DFT results

freestanding ZrO₂ membrane with (211) faces and 2 cation layers, derived from the antipolar orthorhombic Pbca polymorph, indexed on a 10.1 × 5.3 × 5.1 Å cell, bare by one-shot HSE06 on r2SCAN+rVV10 orbitals and geometries (remark: not checked against measurements; it may have no barrier to the lower form; only metastable; the k-mesh can miss a band edge) => electron affinity from the bulk CBM, averaged over both surfaces 2.52 eV
m-HfO₂ (100) slab in vacuum (P21/c, 3 cation layers), bare by one-shot HSE06 on r2SCAN+rVV10 orbitals and geometries (remark: not checked against measurements; it may have no barrier to the lower form; only metastable; the k-mesh can miss a band edge) => electron affinity E_ea of the termination with the higher vacuum energy, using the bulk conduction band edge 3.07 eV, depth of the bulk conduction band minimum below vacuum on the lower-vacuum-level side 1.93 eV